When AsSr (P-62m) is calculated with r2SCAN+rVV10, the density is 4.42 g/cm³, the energy relative to competing phases is -22 meV atom⁻¹ and the atomization energy per atom is 3.80 eV atom⁻¹.